First-principles data

Task: estimate the HISS result for the (001) surface plane of Sr2Sc2O5 (C2/m) (11.1 Å film).
Answer: calculated min. direct gap 5.298 eV

Q: What does GW (G₀W₀@r2SCAN) give for a nanosheet of orthorhombic silicon diarsenide (1 layer)?
A: The calculated min. direct gap is 2.621 eV.